First-principles data

compound, symmetry, system, functional, remark, solute-vacancy binding energy (positive if they attract) [eV]
V2AlC (vanadium aluminum carbide), "P63/mmc, hexagonal", "vacancy-mediated migration of Co, substitutional on the Al site, paired with V_Al", r²SCAN, not checked against measurements, -0.07
TaN (tantalum nitride), "P-6m2, hexagonal", "vacancy-mediated migration of Ru, substitutional on the Ta site, paired with V_Ta", optB86b-vdW on r2SCAN geometries, not checked against measurements, 1.21
TiN (titanium nitride), "Fm-3m, cubic", "vacancy-mediated migration of Zn, substitutional on the N site, paired with V_N", RPBE on r2SCAN geometries, not checked against measurements, 0.00
RuTi, Pm-3m, "Cu migration by the vacancy mechanism, on Ti's site, paired with a vacancy of Ti", r²SCAN, not checked against measurements; may not be converged with the cell's size, -0.32
WC (tungsten carbide), "P-6m2, hexagonal", "vacancy-mediated migration of Cu, substitutional on the W site, paired with V_W", r²SCAN, not checked against measurements, 0.63
TaSi2, P6222, "Ge migration by the vacancy mechanism, on Si's site, paired with a vacancy of Si", RPBE on r2SCAN geometries, not checked against measurements, 0.18
intermetallic RuAl, "Pm-3m, cubic", "vacancy-mediated migration of W, substitutional on the Al site, paired with V_Al", PBEsol on r2SCAN geometries, not checked against measurements; the vacancy wasn't relaxed in its final electronic state, -0.10
VN (vanadium nitride), "P-6m2, hexagonal", "vacancy-mediated migration of Co, substitutional on the N site, paired with V_N", optB86b-vdW on r2SCAN geometries, not checked against measurements, 1.07
Ta2C (tantalum carbide), "P-3m1, trigonal", "vacancy-mediated migration of W, substitutional on the Ta site, paired with V_Ta", PBEsol on r2SCAN geometries, not checked against measurements, 0.15
intermetallic CuAl2, "I4/mcm, tetragonal", "vacancy-mediated migration of Hf, substitutional on the Al site, paired with V_Al", r²SCAN, not checked against measurements, 1.15
NbC (niobium carbide), "Fm-3m, cubic", "vacancy-mediated migration of W, substitutional on the Nb site, paired with V_Nb", PBEsol on r2SCAN geometries, not checked against measurements; the ideal crystal is unstable in this method, 0.23
Ti2N (titanium nitride), "P42/mnm, tetragonal", "vacancy-mediated migration of Ta, substitutional on the Ti site, paired with V_Ti", optB86b-vdW on r2SCAN geometries, not checked against measurements, 0.21
TaC (tantalum carbide), "Fm-3m, cubic", "vacancy-mediated migration of Cu, substitutional on the C site, paired with V_C", optB86b-vdW on r2SCAN geometries, not checked against measurements, 0.07
CoSi2 (cobalt silicide), "Fm-3m, cubic", "vacancy-mediated migration of Na, substitutional on the Si site, paired with V_Si", RPBE on r2SCAN geometries, not checked against measurements; the host rearranges differently round the pair and the lone vacancy, 1.88
Mo2N (molybdenum nitride), "I41/amd, tetragonal", "vacancy-mediated migration of Cu, substitutional on the Mo site, paired with V_Mo", optB86b-vdW on r2SCAN geometries, "not checked against measurements; the host's order may not be its lowest; the perfect host can distort, which makes this less sure; may not be converged with the cell's size", -0.05
NiSi (nickel silicide), "Pnma, orthorhombic", "vacancy-mediated migration of W, substitutional on the Ni site, paired with a Ni vacancy, b < a < c setting", r²SCAN, not checked against measurements, 0.09